RPBE gives the vacancy–O complex (V_Sc–O_i) in Al2Sc [Fd-3m] (remark: not checked against measurements) a ΔE_f relative to the most stable O site (Al-rich limit set by E_f = 0 for a native defect) of 0.59 eV, a ΔE_f relative to the most stable O site (Sc-rich limit set by E_f = 0 for a native defect) of 2.44 eV and a formation energy relative to the most stable O site, at the midpoint of the chemical potential range of 1.52 eV. GGA-PBEsol gives interstitial O next to a vacancy of Al in Al6Re [Cmcm] (vacancy on the 8g Al site, in a hole beside the vacant site) (remark: not checked against measurements) a ΔE_f relative to the most stable O site (Al-rich limit set by E_f = 0 for a native defect) of 2.49 eV, a ΔE_f relative to the most stable O site (Re-rich limit set by E_f = 0 for a native defect) of 2.06 eV and a formation energy relative to the most stable O site, at the midpoint of the chemical potential range of 2.28 eV. GGA-PBEsol gives the vacancy–O complex (V_Al–O_i) in PtAl2 [Fm-3m] (remark: not checked against measurements; a lower pair with a displaced host atom isn't counted; a host atom left its site as it relaxed; only metastable, as the same atoms are lower as a pair) a ΔE_f relative to the most stable O site (Pt-rich limit set by E_f = 0 for a native defect) of 2.54 eV, a ΔE_f relative to the most stable O site (Al-rich limit set by E_f = 0 for a native defect) of 3.98 eV and a formation energy relative to the most stable O site, at the midpoint of the chemical potential range of 3.08 eV.